- Ni(CH3C(CH2)CH3)Cl adsorbed on Al-terminated Ni2Al3(10-11): rev-vdW-DF2 (remark: some starts fell apart, so it may be short-lived) shortest bond from adsorbate Ni to surface Al 2.35 Å, shortest bond from adsorbate C to surface Al 2.51 Å, shortest bond from adsorbate Cl to surface Al 2.30 Å, longest Ni-C bond length within the adsorbate 2.07 Å, longest C-C bond length within the adsorbate 1.51 Å, Ni-Cl bond length within the adsorbate 2.32 Å